Task: estimate the DFT (LDA) result for orthorhombic AgAs₂ [Pnnm] (remark: doubtful: it relaxed to a cell whose proportions differ from the given one's by over 8%).
Answer: ΔEf 0.22 eV per atom

Q: What does DFT-PBEsol give for a 2D form of TiCoO₂Br₂ (-1% uniaxial strain in its plane, at right angles to a shortest lattice vector)?
A: The largest single-site spin moment (m_max) is 2.401 μ_B, the strain-induced change in total energy is 0.752 meV per atom and the σ2D (uniaxial, tensile positive) is -1.218 N/m.

Task: estimate the PBE+U result for Fe6GeO8 [Cc].
Answer: lattice parameter along the a axis 7.056 angstrom, b-axis lattice constant 12.21 angstrom, cell length c 11.80 angstrom and conventional unit cell angle β 90.10 degrees

Q: What does RPBE give for a 2D form of PtSnS₂Se₂ (+1.2% biaxial strain in its plane) (remark: doubtful)?
A: The E_vac − E_VBM is 5.90 eV.